Calculated properties

* TiMn2Co6As6 (R-3): SevenNet-l3i5 (machine-learned potential) Hill-averaged shear modulus GH 19.72 GPa, VRH Young's modulus 54.62 GPa, highest Γ-point phonon frequency of the simulation cell 284.4 1/cm, energy relative to the composition-weighted average of TiCo2As2 and MnCo2As2 in their P-3m1 forms -0.648 meV/atom, Poisson's ratio (Hill) 0.385, longitudinal wave velocity of the polycrystalline aggregate 3.804 km/s
* Ag1 La1 Pd1 Sn2 (P4/nmm): MACE-MPA-0 (machine-learned potential) Hill-averaged shear modulus GH 24.24 GPa, VRH Young's modulus 65.89 GPa, elastic stiffness c11 107.1 GPa, elastic stiffness c12 55.78 GPa, elastic stiffness c13 69.37 GPa, elastic stiffness c33 98.42 GPa
* Sr2ZnGeN (P21/m): PET-OMat-S (machine-learned potential) Hill-averaged shear modulus GH 27.85 GPa, VRH Young's modulus 69.37 GPa, Poisson's ratio (Hill) 0.245, longitudinal wave velocity of the polycrystalline aggregate 4.247 km/s, polycrystalline shear wave velocity 2.467 km/s, elastic Debye temperature θD 283.6 K
* Ca1 Mg3 Zn1 (P2_1/m): MACE-MPA-0 (machine-learned potential) Hill-averaged shear modulus GH 16.58 GPa, VRH Young's modulus 42.57 GPa, Poisson's ratio (Hill) 0.284, longitudinal wave velocity of the polycrystalline aggregate 4.778 km/s, polycrystalline shear wave velocity 2.626 km/s, elastic Debye temperature θD 299.5 K
* Pd2Rh2Ni (Cm): SevenNet-l3i5 (machine-learned potential) Hill-averaged shear modulus GH 63.03 GPa, VRH Young's modulus 172.5 GPa, highest Γ-point phonon frequency of the simulation cell 197.4 1/cm, energy relative to the composition-weighted average of Rh4Ni and Pd4Ni in their I4/m forms 46.28 meV/atom, Poisson's ratio (Hill) 0.368, longitudinal wave velocity of the polycrystalline aggregate 5.209 km/s
* Mg1 Pd4 Sn2 Y1 (R-3m): MACE-MPA-0 (machine-learned potential) Hill-averaged shear modulus GH 28.68 GPa, VRH Young's modulus 78.49 GPa, elastic stiffness c11 163.5 GPa, elastic stiffness c12 78.33 GPa, elastic stiffness c13 76.50 GPa, elastic stiffness c33 117.2 GPa
* Al1 Co4 W1 (P-3m1): EAM (force field) Hill-averaged shear modulus GH 57.90 GPa, VRH Young's modulus 155.4 GPa, elastic stiffness c11 264.5 GPa, elastic stiffness c12 127.8 GPa, elastic stiffness c13 110.5 GPa, elastic stiffness c33 248.8 GPa
* Ba1 F10 Ga2 Sr1 (C2): SevenNet-l3i5 (machine-learned potential) Hill-averaged shear modulus GH 17.77 GPa, VRH Young's modulus 48.79 GPa, highest Γ-point phonon frequency of the simulation cell 560.7 1/cm, energy relative to the composition-weighted average of SrGaF5 and BaGaF5 in their C2/c forms 3.402 meV/atom, Poisson's ratio (Hill) 0.372, longitudinal wave velocity of the polycrystalline aggregate 4.776 km/s
* Ca1 Mg2 N1 Zn1 (P4/mmm): PET-MAD-S 1.6 (machine-learned potential) Hill-averaged shear modulus GH 47.09 GPa, VRH Young's modulus 114.2 GPa, highest Γ-point phonon frequency of the simulation cell 481.4 1/cm, Poisson's ratio (Hill) 0.213, longitudinal wave velocity of the polycrystalline aggregate 6.397 km/s, polycrystalline shear wave velocity 3.863 km/s
* Al6 Au1 Ge4 La2 (R-3m): PET-OMAD-S (machine-learned potential) Hill-averaged shear modulus GH 29.00 GPa, VRH Young's modulus 77.15 GPa, elastic stiffness c11 114.9 GPa, elastic stiffness c12 55.41 GPa, elastic stiffness c13 56.74 GPa, elastic stiffness c33 113.5 GPa
* Bi2 Cd1 Hf2 Mg1 (Cmcm): PET-OMat-S (machine-learned potential) Hill-averaged shear modulus GH 22.30 GPa, VRH Young's modulus 59.70 GPa, highest Γ-point phonon frequency of the simulation cell 216.3 1/cm, energy relative to the composition-weighted average of MgHfBi and CdHfBi in their I4/mmm forms 2.104 meV/atom, Poisson's ratio (Hill) 0.339, longitudinal wave velocity of the polycrystalline aggregate 3.018 km/s
* Li2 N12 Na1 Nb3 Sc6 (Fmm2): MACE-MPA-0 (machine-learned potential) Hill-averaged shear modulus GH 111.6 GPa, VRH Young's modulus 273.4 GPa, highest Γ-point phonon frequency of the simulation cell 743.8 1/cm, energy relative to the composition-weighted average of LiSc2NbN4 and NaSc2NbN4 in their Fmm2 forms -2.147 meV/atom, Poisson's ratio (Hill) 0.225, longitudinal wave velocity of the polycrystalline aggregate 8.246 km/s
* Se3 Ti2 (R-3c): MACE-MPA-0 (machine-learned potential) Hill-averaged shear modulus GH 32.66 GPa, VRH Young's modulus 84.71 GPa, elastic stiffness c11 101.4 GPa, elastic stiffness c12 47.85 GPa, elastic stiffness c13 51.93 GPa, elastic stiffness c33 123.0 GPa
* Ba2In2AsP (Pmn21): SevenNet-0 (machine-learned potential) Hill-averaged shear modulus GH 12.55 GPa, VRH Young's modulus 33.08 GPa, highest Γ-point phonon frequency of the simulation cell 185.5 1/cm, energy relative to the composition-weighted average of BaInP and BaInAs in their Pnma forms 1.305 meV/atom, Poisson's ratio (Hill) 0.318, longitudinal wave velocity of the polycrystalline aggregate 3.006 km/s
* La2 O6 Sr1 Zr1 (R3): SevenNet-0 (machine-learned potential) Hill-averaged shear modulus GH 41.11 GPa, VRH Young's modulus 108.0 GPa, elastic stiffness c11 188.3 GPa, elastic stiffness c12 101.4 GPa, elastic stiffness c13 60.81 GPa, elastic stiffness c33 106.0 GPa
* I4 O3 S1 Zr2 (P1): SevenNet-l3i5+D3(BJ) (machine-learned potential) Hill-averaged shear modulus GH 7.07 GPa, VRH Young's modulus 18.83 GPa, highest Γ-point phonon frequency of the simulation cell 830.5 1/cm, energy relative to the composition-weighted average of ZrS2I2 and ZrO2I2 in their P-1 forms -58.55 meV/atom, Poisson's ratio (Hill) 0.332
* H4 Pd1 Rb2 (P4_2/mnm): r²SCAN Hill-averaged shear modulus GH 6.62 GPa, VRH Young's modulus 17.26 GPa, elastic stiffness c11 25.33 GPa, elastic stiffness c12 11.06 GPa, elastic stiffness c13 9.53 GPa, elastic stiffness c33 21.54 GPa
* TaW3B4 (Cm): MACE-MPA-0 (machine-learned potential) Hill-averaged shear modulus GH 194.8 GPa, VRH Young's modulus 498.8 GPa, highest Γ-point phonon frequency of the simulation cell 631.6 1/cm, energy relative to the composition-weighted average of WB and TaB in their Cmcm forms -9.196 meV/atom, Poisson's ratio (Hill) 0.280, longitudinal wave velocity of the polycrystalline aggregate 6.510 km/s
* Ca1 Ir2 Ti2 (I4/mmm): MACE-MPA-0 (machine-learned potential) Hill-averaged shear modulus GH 35.08 GPa, VRH Young's modulus 95.60 GPa, elastic stiffness c11 154.4 GPa, elastic stiffness c12 90.43 GPa, elastic stiffness c13 98.65 GPa, elastic stiffness c33 160.1 GPa
* Cr1 Ir2 Rh1 (I4/mmm): PET-OMat-S (machine-learned potential) Hill-averaged shear modulus GH 173.2 GPa, VRH Young's modulus 429.9 GPa, elastic stiffness c11 443.4 GPa, elastic stiffness c12 217.4 GPa, elastic stiffness c13 188.1 GPa, elastic stiffness c33 421.2 GPa
* Co1 Ru3 Si4 Zr4 (P-1): SevenNet-l3i5 (machine-learned potential) (remark: doubtful: it relaxed to a cell whose proportions differ from the given one's by over 8%) Hill-averaged shear modulus GH 56.52 GPa, VRH Young's modulus 153.5 GPa, highest Γ-point phonon frequency of the simulation cell 383.8 1/cm, energy relative to the composition-weighted average of ZrCoSi and ZrRuSi in their Cmcm forms -13.05 meV/atom, Poisson's ratio (Hill) 0.357, longitudinal wave velocity of the polycrystalline aggregate 5.934 km/s
* Al1 Co1 Rh2 (P3m1): MACE-MPA-0 (machine-learned potential) Hill-averaged shear modulus GH 82.43 GPa, VRH Young's modulus 214.6 GPa, elastic stiffness c11 299.6 GPa, elastic stiffness c12 123.6 GPa, elastic stiffness c13 108.7 GPa, elastic stiffness c33 345.8 GPa
* Hf6 In2 S1 (Fm-3m): PET-OMAD-S+D3(BJ) (machine-learned potential) Hill-averaged shear modulus GH 35.31 GPa, VRH Young's modulus 95.92 GPa, elastic stiffness c11 148.5 GPa, elastic stiffness c12 94.70 GPa, elastic stiffness c44 42.35 GPa, Poisson's ratio (Hill) 0.358
* SrCa2Zn2Ga7 (R-3m): PET-OMat-S (machine-learned potential) Hill-averaged shear modulus GH 28.33 GPa, VRH Young's modulus 70.31 GPa, elastic stiffness c11 86.38 GPa, elastic stiffness c12 18.47 GPa, elastic stiffness c13 27.23 GPa, elastic stiffness c33 89.31 GPa